Calculated properties

formula & space group & theory & result \\
\hline
PdPt2Fe2Mn & P4/mmm, tetragonal & revTPSS & DOS near EF (about ±0.2 eV) 0.652 states/eV per atom; spin polarization ratio near the Fermi energy -45.38 %; maximum site-projected spin moment 3.727 μ_B \\
InAu2BS4 & I-4, tetragonal & DFT-HSE06 & formation energy from the elements -0.25 eV atom⁻¹ \\